DFT results

## interstitial H in amorphous InGaZnO4 of low density (4.75 g/cm³)
DFT (r2SCAN) results
remark: a learned potential made the glass; not checked against measurements; some of its traps are shallow in r2SCAN, and may ionise in a larger cell
SD over sites of E(OH beside 2 trapped e⁻) − E(hydride) at q = -1: 0.43 eV